Simulation summary

We ran PBE0-D3(BJ)//ωB97X-D3(BJ) on the NbBr⁺ + O + 2e⁻ channel in electron ionization of gaseous NbOBr (remark: not checked against measurements) and found that its thermochemical threshold energy at 0 K is 14.47 eV.
We ran PBE0-D3(BJ)//ωB97X-D3(BJ) on the gas-phase dissociative ionization e⁻ + CoCp(CO)(N2) → Co(CO)(N2) + Cp⁺ + 2 e⁻ (remark: not checked against measurements; a ground state's spin is unsure) and found that its thermochemical threshold energy at 0 K is 11.18 eV.
We ran ωB97M-V//ωB97X-D3(BJ) on Cu⁺ production in the gas phase through e⁻ + CuS → Cu⁺ + S + 2e⁻ (remark: not checked against measurements) and found that its thermochemical threshold energy at 0 K is 10.66 eV.
When the gas-phase dissociative ionization e⁻ + ZnMe(SiCl3) → ZnMe⁺ + SiCl3 + 2 e⁻ is calculated with PBE0-D3(BJ)//ωB97X-D3(BJ) (remark: not checked against measurements), the thermochemical threshold energy at 0 K is 10.30 eV.